{"formula": "LiLuNiSn", "sg": "F-43m", "case": "+2% biaxial strain in the (001) plane, other dimensions held", "xc": "HSE06", "theoretical band-gap energy [eV]": 0.42}
{"formula": "monoclinic GaVO4", "sg": "No. 12", "xc": "GW (G0W0@HSE06)", "theoretical band-gap energy [eV]": 4.41}
{"formula": "HfAu6Ga", "sg": "P4/mmm", "xc": "HSE06", "theoretical band-gap energy [eV]": 0.00}
{"formula": "rhombohedral SrCaS2", "sg": "No. 166", "xc": "DD-RSH-CAM", "theoretical band-gap energy [eV]": 4.05}
{"formula": "Cd2OS", "sg": "P3m1", "case": "at 0.5 GPa", "xc": "HSE06", "theoretical band-gap energy [eV]": 0.58}
{"formula": "tetragonal Rh2CuAl", "sg": "No. 99", "xc": "HSE06", "theoretical band-gap energy [eV]": 0.00}
{"formula": "tetragonal Cu4Si", "sg": "No. 87", "case": "+2.25% uniaxial strain along [001], other dimensions held", "xc": "OFR2", "theoretical band-gap energy [eV]": 0.00}
{"formula": "orthorhombic CrMo2Pd6Zn3", "sg": "No. 65", "xc": "HSE06", "remark": "not the ground state", "theoretical band-gap energy [eV]": 0.00}